Crystal, Case, Theory, Result
second intermediate in the aqueous cleavage of the Ge-H bond of GeH2(GeH3)-H (a cluster model of germanium) by NH2O⁻, "3 further explicit waters, etchant at 1 mol/L, associative path; at this point: with the bond broken and a new group on the center", B3LYP-D4/C-PCM, Ge-H distance (bond to the leaving group) 5.089 Å; Ge-O distance (new bond) 1.856 Å; angle between the new bond and the bond to the leaving group 46 degrees
transition state in the aqueous oxidation of the Ge-H bond of Ge(GeH3)(SiH3)2-H (a cluster model of SiGe) by peracetic acid, "3 further explicit waters, etchant at 1 mol/L, one-step oxidation; at this point: Ge-O forms, H-O forms, Ge-H breaks and O-O breaks", B3LYP-D4/C-PCM, Ge-H distance (bond to the leaving group) 1.638 Å; magnitude of the imaginary frequency 787 cm-1; Ge-O distance (forming bond) 2.997 Å; angle between the forming bond and the bond to the leaving group 10 degrees